{"formula": "uncovered Mo(110) vs. NH₂/NH-terminated amorphous Si₃N₄ (4.3 and 4.3 per nm² respectively)", "case": "initial uptake of bis(ethylbenzene)molybdenum after the inhibitor pyridine (100 Pa; a layer with a one-molecule gap in each cell wherever it stays), at 10 Pa precursor", "xc": "transition-state theory on rev-vdW-DF2//r2SCAN+rVV10 (no better than guessing on published processes)", "remark": "this method missed its lab check on sticking probabilities; first steps on ideal surfaces, not a film's selectivity; one patch of a glass that a learned potential made; the slab has a lower form; this approach missed its lab check on selectivity; uptake on Mo(110) is rough; uptake on Si3N4 is rough", "log10 of the uptake rate on Mo(110) over that on Si3N4 (150 °C)": 1.3, "log10 of the uptake rate on Mo(110) over that on Si3N4 (250 °C)": 1.2, "log10 of the uptake rate on Mo(110) over that on Si3N4 (350 °C)": 1.1}